Calculated properties

Crystal, Method, Result
film of platinum dialuminide on zinc telluride (001), DFT-r2SCAN, areal energy density of the interface 0.92 J/m2
film of Ba2PCl (10-14) (R-3m) on cadmium telluride (100) (F-43m), r²SCAN+rVV10 with HSE06 band edges, VBO (Ba2PCl relative to CdTe) -0.41 eV; CBO (Ba2PCl relative to CdTe) 0.12 eV